Calculated properties

r2SCAN run on amorphous In-Ga-Zn oxide (In:Ga:Zn = 1:2:1), O atom (bonded to 1 In, 2 Ga and 1 Zn; 2.70 Å from the defect) at an O vacancy (charge 0; the missing O was bonded to 1 In, 1 Ga and 1 Zn; nearest metals Ga at 1.7 Å, Zn at 1.7 Å, In at 2.9 Å, Ga at 3.1 Å and Ga at 3.2 Å) (remark: such values missed their lab check; a learned potential made the glass; includes a lasting rearrangement of the glass) finished: ¹⁷O QCC (C_Q) = 2.51 MHz, η (EFG) = 0.74
HSE06 on r2SCAN geometries run on amorphous In-Ga-Zn oxide (In:Ga:Zn = 2:1:1), O atom (bonded to 3 In and 1 Ga; 3.21 Å from the defect) at an O vacancy (charge 0; the missing O was bonded to 3 In and 1 Zn; nearest metals In at 1.8 Å, Zn at 2.1 Å, In at 2.3 Å, In at 2.3 Å and Ga at 3.3 Å) (remark: such values missed their lab check; a learned potential made the glass; the sign means little, as η is near 1) finished: ¹⁷O QCC (C_Q) = -1.59 MHz